Simulation summary

Compound  Symmetry  Functional  Result
AlGa4Sc5  P4/mmm  DFT-r2SCAN  reflectance (450 nm) 56 %; reflectance (550 nm) 58 %; reflectance (633 nm) 60 %; reflectance (650 nm) 60 %
Al2GaPtLa  I4mm  DFT-r2SCAN  interband ε2 (3 eV) 12; interband ε2 (5 eV) 8.6
ZnPd3B  Cc  DFT-r2SCAN  volume 13.5 Å³/atom
NbScSb  Pnma  DFT-r2SCAN  permittivity at 633 nm (ε1) 3.3; permittivity at 633 nm (ε2) 19